{"compound": "amorphous SiO2 with 4.1 OH groups/nm²", "system": "surface O atom (bonded to H and Si, and to Mg of the adsorbate; 0.2 Å below the adsorbate-free surface's top heavy atom) beside the adsorbed product of the step O-H* + O-Mg(C5H5)* → (O)2Mg* + CpH (earlier: MgCp2 binds at O-H and loses Cp as CpH), coverage 0.69 per nm²", "method": "PBEsol ΔSCF on r2SCAN+rVV10 geometries", "remark": "its lab check passed, but had no case like this; one small patch, and a learned potential made the glass; the surface is metastable, as it has a lower form; the product may have lower forms", "O 1s core-level binding energy (CLBE, from the surface's pre-adsorption vacuum level, aligned to one measured peak) [eV]": 539.81, "O 1s CLS relative to the substrate component [eV]": 1.65}